Calculated properties

Within r²SCAN, Rh5Ga4Al (P4/mmm) is found to have an Al 3p electron count per atom (filled states) of 2.0 and a band center ε_3p − E_F of occupied Al states of -4.90 eV. TlMn2InBr8 (C2/m) was studied in r²SCAN+U+rVV10, where its spacing between the uppermost valence band and the next one of like spin equals 0.04 eV. Within r²SCAN, CaAu2Sn (Fm-3m) is found to have a total DOS at the Fermi energy calculated with SOC of 0.36 per eV per atom. Within r²SCAN, Nb2NiSi2 (C2/m) is found to have a perceptual lightness L* of 77, an a* value of 0.00, a CIE 1976 b* coordinate of 4 and a chroma in the CIE L*a*b* colour space of 4.